Simulation summary

According to HSE06, the Se_Si-Clᵢ complex in silicon-I (charge 0, spin 1/2, about Cs symmetry, nucleus: Cl with 1 Si at 2.06 Å, part of the defect, 3.03 Å from the atom with the most spin) (remark: probably depends on the cell's size; sensitive to the k-mesh) has a quadrupole coupling eQVzz/h of ³⁵Cl of -29.2 MHz, a field-gradient asymmetry η of 0.21, a net spin on the atom (in its Voronoi cell) of 0.017 electrons, a net s spin on the atom (in its PAW sphere) of 0.001 electrons, a net p spin on the atom (in its PAW sphere) of 0.001 electrons and a net d spin on the atom (in its PAW sphere) of 0.001 electrons.
At the PBEsol on HSE06 geometries level, the Cl_O-Oᵢ complex in alpha-aluminum oxide (charge 0, spin 1/2, about C1 symmetry, nucleus: Cl with 4 Al at 2.16 to 2.31 Å, part of the defect, 3.12 Å from the atom with the most spin) (remark: this charge is never the stable one) shows a quadrupole coupling eQVzz/h of ³⁵Cl of 13.1 MHz and a net spin on the atom (in its Voronoi cell) of -0.002 electrons.